tetragonal ordered Mg$_{0.5}$Hg$_{0.5}$Te (space group P-4m2)
functional: PET-OMat-S (machine-learned potential)
highest zone-centre vibration of the computed cell: 241.5 cm⁻¹
energy of mixing from HgTe and MgTe in the F-43m structure: 9.940 meV/atom

orthorhombic Al$_3$GaP$_2$As$_2$ (space group Cmm2)
functional: PET-OMAD-S (machine-learned potential)
highest zone-centre vibration of the computed cell: 412.3 cm⁻¹

tetragonal Ru$_2$SrSiAs (space group I4mm)
functional: PET-OMat-S (machine-learned potential)
highest zone-centre vibration of the computed cell: 375.3 cm⁻¹

monoclinic AuSn$_2$Bi intermetallic (space group C2/m)
functional: PET-OMat-S (machine-learned potential)
highest zone-centre vibration of the computed cell: 114.1 cm⁻¹

trigonal Ag$_3$AlGa$_2$Se$_6$ (silver aluminum gallium selenide) (space group P31m)
functional: PET-OMat-S (machine-learned potential)
highest zone-centre vibration of the computed cell: 276.0 cm⁻¹

Y2GeMoO8 (space group I-4)
functional: r2SCAN+D3(BJ)
highest zone-centre vibration of the computed cell: 884.9 cm⁻¹

L10 NiPd (space group P4/mmm)
functional: MACE-MPA-0 (machine-learned potential)
highest zone-centre vibration of the computed cell: 199.9 cm⁻¹

AlOCl (space group Pmmn)
functional: r2SCAN+D3(BJ)
highest zone-centre vibration of the computed cell: 820.1 cm⁻¹